Simulation summary

w-aluminum nitride, silicon on the aluminum site complexed with a vacant nitrogen site, charge +1, spin 1/2, about Cs symmetry, nucleus: Al with 3 N at 1.88 to 1.90 Å, 3.19 Å from the atom with the most spin, mean of 2 alike by HSE06 (remark: the isotropic part lacks core polarization) → a_iso(²⁷Al) 86.5 MHz, ²⁷Al anisotropic hyperfine constant b (A∥ = a + 2b) 7.92 MHz